Task: estimate the SOGGA result for Li at the Mg position (LiMg) in RuMg₂H₄ (space group Cmcm, orthorhombic) (1 in 16) (remark: doubtful: it includes the strain energy of another functional's geometry).
Answer: ΔE_sub 0.94 eV

Q: What does BEEF-vdW give for the (101) surface of Zr2Nb2Pd (space group I4/mmm) (6.5 Å film)?
A: The WF is 3.48 eV.

Q: What does HISS give for a (110)-oriented surface of AuRu₂Y₃ (space group P4/mmm, tetragonal) (4.8 Å film)?
A: The WF is 2.91 eV.

Q: What does SevenNet-l3i5 (machine-learned potential) give for Ta substituting for Ge in chalcopyrite ZnGeAs2 (space group I-42d) (1 in 8)?
A: The ΔE_sub is 0.59 eV.